Simulation summary

- cadmium magnesium zinc oxide (Cd4MgZn3O8) (space group P1, no. 1): WC (remark: doubtful: it includes the strain energy of another functional's geometry) enthalpy of mixing ΔH_mix from the Cm end members CdZnO2 and CdMgO2 -0.629 meV atom⁻¹